First-principles data

crystal & space group & method & result \\
\hline
Bi$_{2}$SiN$_{2}$O$_{2}$ & P-3m1 & DFT (LDA) & electron effective mass 0.55 m0 \\
LiSb$_{3}$O$_{4}$Br$_{2}$ & Amm2 & hybrid DFT (HSE06) & ρ$_{calc}$ 5.625 g cm⁻³; nearest-neighbor distance averaged over all atoms 2.344 angstrom; lattice parameter a 5.326 angstrom; b-axis length 5.337 angstrom; lattice parameter c 12.38 angstrom; average distance from the Br site to its first coordination shell 3.595 angstrom \\